First-principles data

Q: What does r²SCAN give for a (010) film of SrNiF4 (about 7 Å thick (on the ordered crystal's own axes), with H for the outermost F)?
A: The EA is 3.82 eV.

Task: estimate the GGA-PBEsol result for neutral antisite Cu on the Te sublattice (CuTe) in Rb2Cu2STe (Amm2) (36-atom supercell).
Answer: calculated energy gap between occupied and unoccupied states 0.349 eV

Task: estimate the DFT-LDA result for Mg6ZnInGa (P-62c).
Answer: density of states within about 0.4 eV of the Fermi energy 0.377 states/eV per atom and enthalpy of mixing ΔH_mix from the P-62m end members Mg6ZnGa2 and Mg6ZnIn2 4.733 meV atom⁻¹

Q: What does PBEsol+DMFT give for the (110) surface plane of IrCoPtAl (P4mm) (thickness t = 3.9 Å)?
A: The maximum dynamically screened moment of a d shell in the paramagnetic state is 1.657 μB, the maximum equal-time d-shell moment is 1.911 μB and the effective mass enhancement is 5.901.

Task: estimate the MACE-MPA-0 (machine-learned potential) result for HfCrFeAl (F-43m).
Answer: isotropic shear modulus μ (Hill approximation) 85.06 GPa, Young's modulus E in the Hill approximation 211.4 GPa, elastic stiffness coefficient c11 226.1 GPa, elastic stiffness coefficient c12 92.59 GPa, elastic stiffness coefficient c44 100.0 GPa and ν_H 0.243

Q: What does DFT-LDA give for a Pb dopant on an Al site (PbAl) in D0c Pt3Al (1-in-8 replacement) (remark: doubtful: it includes the strain energy of another functional's geometry)?
A: The substitution energy E_sub is 2.77 eV.

Task: estimate the GGA-PBEsol result for SrMgPdAg (R3m) (remark: without LO-TO splitting).
Answer: highest-frequency Γ mode without LO–TO splitting 275 cm⁻¹

Q: What does vdW-DF3-opt1 give for a neutral Pb interstitial in PbSn3S4 (Pm) (32-atom cell, from the pure elements) (remark: doubtful: it includes the strain energy of another functional's geometry)?
A: The defect formation enthalpy ΔH_f is 2.78 eV.